Computed values

[r2SCAN] O vacancy in Mo(110)/m-HfO₂(010)/Mo(110) with Δn_O = +5.6 nm⁻², monoclinic HfO₂ region, 4.3 Å away from the last atomic plane of the electrode at interface 2, bonded to 4×Hf, 9.4×10¹³ cm⁻² (remark: one site in one model; only metastable here): smallest Hf-Hf separation across the vacancy = 3.35 Å